With HSE, we obtain for Cs6AgAuO2 [P-6m2, no. 187] a calculated smallest direct gap of 2.303 eV.